Compound, Space group, System, Theory, Remark, Result
Cd4Zn2Al, I4/mmm, -, MACE-MPA-0 (machine-learned potential), doubtful: it relaxed to a cell whose proportions differ from the given one's by over 8%; without LO-TO splitting, highest-frequency Γ mode without LO–TO splitting 223 cm^-1
GePb2Sn, "R-3m, rhombohedral", -, r2SCAN meta-GGA, -, formation energy 0.17 eV atom⁻¹
BaCaCdPd, "R3m, rhombohedral", -, r2SCAN meta-GGA, -, lowest zone-center optical phonon frequency (negative if imaginary) 60.29 cm^-1
Al4PtRu3, "Pmmm, orthorhombic", -, GGA-PBEsol, -, density of states N(E) averaged over approximately EF ± 0.2 eV 0.551 states/eV per atom; Hill shear modulus 114.6 GPa; Hill Young's modulus EH 292.5 GPa; νH 0.277; polycrystalline longitudinal sound velocity 6.273 km s⁻¹; polycrystalline transverse sound velocity 3.486 km s⁻¹
BHf3N2, "Immm, orthorhombic", -, HSE03, -, calculated band gap 0.00 eV
AsClSe, "C2/m, monoclinic", -, HSE06+D3(BJ), -, calculated band gap 1.52 eV
CaLaO6SrTa, "Cm, monoclinic", -, mBJ, -, harmonic mean of the directional hole effective masses 3.663 m_e
NbNi2, "Cmcm, orthorhombic", (001) in-plane biaxial strain of +0.8%, SevenNet-0 (machine-learned potential), -, energy relative to the unstrained structure 1.583 meV/atom; average in-plane stress (tensile positive) 2.351 GPa
Ba3Ca, Fm-3m, -, r2SCAN meta-GGA, doubtful, electron-phonon interaction constant lambda 0.499; electronic mean free path ℓ at 300 K 3.445 nm
P2Pd2Ta, "P-3m1, trigonal", -, SevenNet-0 (machine-learned potential), without LO-TO splitting, highest-frequency Γ mode without LO–TO splitting 284 cm^-1
AlLaSe2, "Pmn21, orthorhombic", -, GGA-PBEsol, -, compression modulus 63 GPa
Ca4Cd3Si4Zn, "Imm2, orthorhombic", -, GGA-PBEsol, -, volume 22.0 Å^3/atom
AgGaTe2, I-42d, "-2.25% uniaxial strain along [110], other dimensions held", MACE-MPA-0 (machine-learned potential), -, energy relative to the unstrained structure 3.171 meV/atom; uniaxial stress (tension positive) -1.450 GPa
strontium orthosilicate, "P21/m, monoclinic", -, MS-B86bl, -, calculated band gap 4.89 eV
C2Ge2Hf3Ti, "P3m1, trigonal", -, PET-OMat-S (machine-learned potential), -, volume 15.4 Å^3/atom
AlGa3P2Sb2, "P3m1, trigonal", -1% [11-20] uniaxial strain, r2SCAN meta-GGA, -, density of states N(E) averaged over approximately EF ± 0.2 eV 0.021 states/eV per atom; energy relative to the unstrained structure 0.793 meV/atom; uniaxial stress (tension positive) -1.060 GPa